DFT results

At the HSE06 (relaxed in HSE06) level, the Cl_O defect in a-In-Ga-Zn-O with a cation ratio of In:Ga:Zn = 1:1:4 (site-averaged value) (remark: a learned potential made the glass; not checked against measurements; a lower hop is often missed; one hop doesn't show how mobile it is) shows a minimum migration barrier for a single Cl hop in the +1 charge state of 1.32 eV.
According to DD-PBE0, a-In-Ga-Zn-O (In:Ga:Zn = 1:1:2) containing an O_i defect (site-averaged value) (remark: a learned potential made the glass; not checked against measurements; it may sooner change its charge at some sites; a lower hop is often missed) has a lowest single-hop barrier (charge -2, the spare oxide ion moves on) of 0.91 eV.
At the HSE level, the N2 interstitial in amorphous In-Ga oxide with a cation ratio of In:Ga = 2:1 (average over sites adjacent to voids) (remark: a learned potential made the glass; not checked against measurements; a lower hop is often missed; one hop doesn't show how mobile it is) shows a lowest E_m (single N2 hop, q = 0) of 2.18 eV.
At the HSE06 (relaxed in HSE06) level, the Cl_O defect in a-In-Ga-Zn-O with a cation ratio of In:Ga:Zn = 1:3:6 (site-averaged value) (remark: a learned potential made the glass; not checked against measurements; a lower hop is often missed; one hop doesn't show how mobile it is; the sites that gave a value needn't be typical) shows a minimum migration barrier for a single Cl hop in the +1 charge state of 1.22 eV.
At the DD-PBE0 level, a-In-Ga-Zn-O (In:Ga:Zn = 1:3:2) containing an F_i defect (site-averaged value) (remark: a learned potential made the glass; not checked against measurements; a lower hop is often missed; one hop doesn't show how mobile it is) shows a minimum migration barrier for a single F hop in the -1 charge state of 1.16 eV.
According to HSE, missing oxygen atom in amorphous In-Sn-Zn oxide with In, Sn and Zn in the atomic ratio 4:1:1 (average of 4 O sites with 4 nearest-neighbor In) (remark: a learned potential made the glass; not checked against measurements) has an E_m,min for one vacancy hop, q = +2 of 0.51 eV.
According to DD-PBE0, an O vacancy holding one H in amorphous In-La oxide (In:La = 5:1) (mean over sites) (remark: a learned potential made the glass; not checked against measurements; in r2SCAN it would probably ionise first at some sites) has an E_a,min of the single hop from H on metal to hydroxyl, q = +1 of 1.27 eV and a minimum single-hop migration barrier of H among metal sites, q = +1 of 2.28 eV.
According to HSE06 (relaxed in HSE06), O2 as a molecular interstitial in a low-density model of amorphous InGaZnO4 at 5.53 g/cm³ (average over sites adjacent to voids) (remark: a learned potential made the glass; not checked against measurements; it may sooner change its charge at most sites; a lower hop is often missed; one hop doesn't show how mobile it is) has a lowest E_m (single O2 hop, q = 0) of 1.61 eV.
At the HSE level, a-In-Ga-Zn-O (In:Ga:Zn = 1:4:1) containing an O_i defect (mean over 3 sites with 3 Ga around the defect's anion) (remark: a learned potential made the glass; not checked against measurements; it may sooner change its charge at some sites; a lower hop is often missed) shows a lowest single-hop barrier (charge -2, the spare oxide ion moves on) of 0.67 eV.
According to DD-PBE0, an O vacancy holding one H in amorphous In-Mg oxide (In:Mg = 5:1) (mean over sites) (remark: a learned potential made the glass; not checked against measurements; in r2SCAN it would probably ionise first at some sites) has a minimum single-hop migration barrier of H among metal sites, q = +1 of 1.22 eV.